a single gas-phase pair of neutral Tc and Re atoms (lowest electronic state found, relative to the separate atoms) was studied in scalar-relativistic CCSD(T) (remark: not checked against measurements; lacks spin-orbit coupling, which matters here), where its energy relative to the separated atoms at R = 1.3 Å equals 46.26 eV, its energy relative to the separated atoms at R = 1.4 Å equals 25.53 eV, its energy relative to the separated atoms at R = 1.5 Å equals 13.00 eV, its energy relative to the separated atoms at R = 1.8 Å equals -0.660 eV and its energy relative to the separated atoms at R = 2 Å equals -1.780 eV.
Within scalar-relativistic r²SCAN, a single gas-phase pair of neutral Ta and Pb atoms (lowest electronic state found, relative to the separate atoms) (remark: not checked against measurements) is found to have an energy relative to the separated atoms at R = 1 Å of 343.0 eV and an energy relative to the separated atoms at R = 1.1 Å of 220.2 eV.